Formula  Space group  Theory  Remark  Energy of mixing from Bi2Te3 and Sb2Te3 in the R3m structure [meV/atom]
BiSb3Te6  #8  LDA  doubtful: it includes the strain energy of another functional's geometry  1.401
BiSbTe3  #8  LDA  doubtful: it includes the strain energy of another functional's geometry  1.466